DFT results

Formula & Space group & Case & Method & Remark & Result \\
\hline
monoclinic HfO2 & P21/c & F on O's site next to Sn on Hf's site, charge 0, spin 1/2, on the O site with 3 Hf at a mean 2.08 Å, about C1 symmetry, nucleus: F with 2 Hf at 2.08 to 2.21 Å and 1 Sn at 2.34 Å, part of the defect, 2.34 Å from the atom with the most spin & r2SCAN on HSE06 geometries & this charge is never the stable one; in a test radical the isotropic part was over 25% off the all-electron value & isotropic ¹⁹F hyperfine coupling constant 522 MHz; ¹⁹F axial hyperfine parameter (A∥ − a_iso)/2 56.3 MHz \\
indium gallium oxide (amorphous, 1 In per 1 Ga) & - & O atom (bonded to 1 In and 2 Ga; 3.93 Å from the defect) at interstitial H (charge -1; as a hydroxyl; nearest metals Ga at 2.3 Å, Ga at 2.5 Å, In at 2.6 Å, Ga at 2.6 Å and In at 2.9 Å) & r2SCAN meta-GGA & not checked against measurements; a learned potential made the glass; metals trap two of the electrons, and in HSE06 such forms are almost never as stable as charge +1; includes a lasting rearrangement of the glass; without the cell's charged background, about 0.2 eV higher per unit of positive charge; with the core hole its sign may differ & initial-state O 1s core-level binding energy shift relative to the O average in the defect-free film 0.16 eV; O 1s binding energy shift without final-state effects, relative to the same atom in the absence of the defect 0.01 eV \\
the reaction MoO2Cl2* → MoOCl2* + O* on Si-terminated Mo3Si(110) precovered with 7.4 CH3 per nm² & - & 1.35 nm² cell & optB88-vdW//rev-vdW-DF2 & the same calculation in rev-vdW-DF2 missed its lab check on clean surfaces' barriers; the layer has a lower arrangement that the search missed; the barrier may be far too high, as the path may not begin at the reactant's lowest pose; the layer rearranges into a higher form than its reference, and a lower one may exist; the barrier may be far too high, as the top wasn't joined to the reactant; no saddle, as the path falls straight to the products & E_max(proposed path) − E(gas-phase reactant) -0.47 eV \\
ordered Hf0.5Zr0.5O2 & Pc & Cr on the Hf site, total spin moment of 2 μB in the 0 charge state and 3 μB in the -1 charge state & HISS & the host also self-traps holes; such values missed their lab check & vertical emission energy for radiative hole capture at charge state -1 0.54 eV; vertical hole photoionization energy of the defect in charge state 0 3.29 eV \\
wurtzite gallium mononitride & P6_3mc & Fe on the Ga site neighboring In on the Ga site, charge 0, spin 5/2, about Cs symmetry, nucleus: Ga with 4 N at 1.93 to 1.96 Å, 3.22 Å from the atom with the most spin, mean of 2 alike & PBEsol on HSE06 geometries & the isotropic part lacks core polarization & isotropic hf interaction constant a of ⁶⁹Ga 8.62 MHz; dipolar hyperfine coupling T(⁶⁹Ga) (A∥ = A_iso + 2T) 1.48 MHz \\
otherwise H-terminated Si(110) & - & band of the Si-H stretch of SiH bonded to three Si (3 modes per cell) at the reacting site after the step SiH2Cl2(g) → SiHCl2* + H* (at two bonded surface atoms (bare Si and bare Si)), 1.3 nm² surface cell & r2SCAN+rVV10 & not checked against measurements; the product may have lower forms & IR band intensity per simulation cell (electric field along the surface normal) 16 km/mol \\
zinc-blende indium monophosphide & - & Be on the In site neighboring a P vacancy, lowest-energy configuration for each charge state & HSE06 hybrid DFT & - & (0/+2) CTL above the VBM 0.52 eV; pressure coefficient of ε(+2/0) − EV -101 meV/GPa; pressure coefficient of the (+2/0) transition level relative to the conduction band, as depth below the CBM 190 meV/GPa \\
0.9 Br atoms nm⁻² on initially bare CoSi2(111) ending in a Si-Co-Si trilayer & - & 1.10 nm² supercell & r2SCAN+rVV10 & - & mean QTAIM (Bader) atomic charge in the starting surface, surface Si subsequently bonded to 1 added Br 0.41 e; Q_Bader (mean, after modification) of surface Si bonded to 1 added Br 0.78 e; pre-modification average Si–Co back-bond distance (bonds that remain unbroken) at surface Si sites that bind 1 added Br 2.264 Å; dbb(Si–Co), mean over intact back bonds, after modification, surface Si bonded to 1 added Br 2.259 Å \\
Co & P63/mmc & free-standing 0.79 nm thick (0001) film, 4 atomic layers, with 9.6 N atoms/nm² adsorbed in an ordered layer on the top face, 300 K, current along [1-100] & r2SCAN on rescaled PBEsol geometries & not checked against measurements; a lower magnetic state may have been missed & width-normalized ballistic conductance at ΔEF = -0.2 eV 9.30 G₀/nm; width-normalized ballistic conductance at ΔEF = -0.1 eV 9.24 G₀/nm; width-normalized ballistic conductance at ΔEF = +0.1 eV 9.03 G₀/nm; width-normalized ballistic conductance at ΔEF = +0.2 eV 9.69 G₀/nm \\
indium zinc oxide (amorphous, 1 In per 2 Zn) & - & O atom (bonded to 2 In and 2 Zn; 2.78 Å from the defect) at interstitial H (charge +1; as a hydroxyl; nearest metals Zn at 2.5 Å, In at 2.6 Å, Zn at 2.6 Å, Zn at 2.6 Å and In at 3.0 Å) & LAK on r2SCAN geometries & such values missed their lab check; a learned potential made the glass; includes a lasting rearrangement of the glass & electric quadrupole coupling constant C_Q of the O-17 nucleus -2.25 MHz \\
monoclinic zirconium(IV) oxide & P2_1/c & La on the Zr site neighboring N on the O site, charge +3, spin 1/2, on the O site with 3 Zr at a mean 2.09 Å, about C1 symmetry, nucleus: Zr with 7 O at 2.04 to 2.31 Å, 3.08 Å from the atom with the most spin & DD-PBE0 on HSE06 geometries & the isotropic part is numerically unsure by about 3 MHz; the isotropic part lacks core polarization & isotropic hyperfine parameter a for zirconium-91 -16.3 MHz \\
gas-phase ligand exchange CpNi(allyl) + SiCl4 → CpNiCl + SiCl3CH2CHCH2 & - & - & transition-state theory with Eckart tunneling on r2SCAN-D4//ωB97X-D3(BJ) & not checked against measurements; needs a change of spin, so may be far slower; another path, which needs no crossing of spins, may set the rate & common logarithm of the limiting high-pressure second-order rate constant in cm³/(molecule·s) at 100 °C via the triplet pathway -34.1; common logarithm of the limiting high-pressure second-order rate constant in cm³/(molecule·s) at 200 °C via the triplet pathway -29.9; common logarithm of the limiting high-pressure second-order rate constant in cm³/(molecule·s) at 300 °C via the triplet pathway -27.2; common logarithm of the limiting high-pressure second-order rate constant in cm³/(molecule·s) at 400 °C via the triplet pathway -25.3 \\
bilayer of GaSe-type Ga2SeTe (Te-Ga-Ga-Se from the bottom) on SnSe2 in AbC AccA stacking & - & site order bottom to top, uppercase = anion, coherently strained layers & rev-vdW-DF2 & not checked against measurements; rough, as the gap is nearly or fully closed & Δφ (electrostatic potential in vacuum, above minus below) 74.4 mV; wavenumber of the rigid-layer shear mode 16.0 1/cm; rigid-layer LBM frequency 25.3 1/cm \\
bare (10-10) facet of AlN & - & band of the umbrella of CH3 bonded to N (mixed with the antisymmetric deformation of CH3 bonded to N; 7 modes per cell) at the reacting site after the step Hf(NMe2)4 → Hf(NMe2)3* + NMe2*, 0.9 nm² surface cell & r2SCAN+rVV10 & the product may have lower forms & contribution of the assigned motion to the band 77 % \\
α-Ga2O3 (R-3c) with Ce on 6.25% of the Ga sites (2.6×10²¹ cm⁻³) & - & periodic array of neutral dopants, at the undoped r2SCAN lattice, no spin-orbit coupling & TASK on r2SCAN geometries & the same calculation in HSE06 missed its lab check; dopant states pin the Fermi level, so the carrier count is an estimate & optical effective mass of the undoped host in the rigid-band approximation at the same electron concentration 0.313 m0; unscreened plasmon energy of the undoped host at matched electron density in the rigid-band approximation (RBA) 0.676 eV \\
aqueous-phase hydrolysis of the Ge-S linkage by water in the GeH2(OH)-SGeH3 cluster representing GeS2 & - & 3 additional explicit water molecules, pure water, associative mechanism & ωB97M-V/SMD//B3LYP-D4 & this method missed its lab check; rough, as its top isn't a saddle & decadic logarithm of the Eyring–Polanyi rate per bond in s⁻¹ at 25 °C in neat water -3.4 \\